Task: estimate the r2SCANh result for Pb₁₆Zr₄Ti₁₂O₄₇Se (space group I4mm).
Answer: net magnetic moment 0.0 μB/atom

Q: What does r2SCAN give for Ta₃BeB₅(30-32) (space group P-62m)?
A: The work function is 4.4 eV.

Q: What does r2SCAN give for the (110) surface of Li6O(AsO4)Cl (space group F-43m)?
A: The surface energy is 0.6 J/m2.

Q: What does r2SCAN give for RaCu₄Se₃ (space group Cmcm)?
A: The bulk modulus is 58 GPa.

Q: What does r2SCAN+U give for FeSiO₃ (space group P2₁/c)?
A: The density is 3.97 g/cm³ and the energy above competing phases is 0 meV/atom.
As measured, it has a density of 4.005 g/cm³ (clinoferrosilite, 298 K, X-ray diffraction).

Q: What does r2SCAN give for MnAl (space group Pmma)?
A: The shear modulus is 79 GPa and the Young's modulus is 185 GPa.

Q: What does r2SCAN give for ReO3-type AlF₃(100)?
A: The length of the adsorbed CO's bond is 1.117 Å.

Task: estimate the r2SCAN result for CaEu₂Zn(110) (space group P4/mmm).
Answer: work function 2.8 eV

Task: estimate the RPBE result for the (110) surface of FeNiAs4 (space group P2/m) (slab: large).
Answer: adsorption energy of H by RPBE 0.01 eV, adsorption energy of Cl by RPBE -0.26 eV and adsorption energy of H less that of Cl by RPBE 0.26 eV

Task: estimate the r2SCAN result for AcPd₃Be₂ (space group P6/mmm).
Answer: bulk modulus 124 GPa

Q: What does HSE06 give for Ba₂GeS₄ (space group Pnma)?
A: The calculated band gap is 3.4 eV.

Q: What does r2SCAN give for CaNiPt₄ (space group P-6m2)?
A: The calculated band gap is 0.0 eV.

Q: What does PBEsol give for Sr₂Th₃Hf₅N₁₀ (space group C2/m)?
A: The net magnetic moment is 0.0 μB/atom.

Task: estimate the r2SCAN result for HfTiSiN₄(111) (space group P4₁22).
Answer: surface energy 1.7 J/m2

Q: What does r2SCAN+rVV10 give for LaSb(21-30) (space group P6₃/mmc)?
A: The surface energy is 0.3 J/m2.

Q: What does r2SCAN give for BaSrSiO₄ (space group P3)?
A: The formation energy is -3.2 eV/atom.

Task: estimate the PBEsol result for a neutral oxygen vacancy in RbTh₂(AsO₄)₃ (space group C2/c) (O-rich).
Answer: formation energy 2.2 eV

Q: What does r2SCAN give for La₇Ni₁₇ (space group C2)?
A: The density is 8.59 g/cm³, the energy above competing phases is 39 meV/atom, the cohesive energy is 4.68 eV/atom and the states at Fermi level is 0.61 per eV per atom.

Task: estimate the r2SCAN result for Au₂GeP₃ (space group P2/c).
Answer: volume 19 Å³/atom

Q: What does the study of a defect (r2SCAN+rVV10, against HSE06's band edges, with one trapped carrier's self-interaction removed) give for a sulfur-for-bromine substitution in Rb₃As₂Br₉ (space group P-3m1)?
A: The defect's formation energy in mid-gap, under the growth that favours it is 0.43 eV, the peak of the defect's emission is 0.71 eV and the defect's classical barrier to capture is 0.12 eV.

Task: estimate the r2SCAN+rVV10 result for Ba₃SbTe (space group P3m1) (no spin).
Answer: formation energy -1.3 eV/atom

Task: estimate the r2SCAN+rVV10 result for Cs₂HfSe₃ (space group Cmcm).
Answer: net magnetic moment 0.0 μB/atom

Task: estimate the r2SCAN result for Ca₃SbN(10-11) (space group P6₃/mmc).
Answer: surface energy 1.0 J/m2

Q: What does r2SCAN+U give for Ca₃MoO₆ (space group R-3c) (element: Li)?
A: The capacity on filling it with Li is 42 mAh/g.